Calculated properties

| formula | symmetry | theory | calculated smallest direct gap [eV] |
|---|---|---|---|
| monoclinic HgBiOTe | C2, #5 | B1WC | 1.705 |